DFT results

orthorhombic strontium palladium gold germanide (Sr2PdAu3Ge4) (I2_12_12_1) by r2SCAN meta-GGA => volume 21 Å³ per atom
LiTi2O4 spinel by DFT (PBEsol) => enthalpy of formation -3.0 eV per atom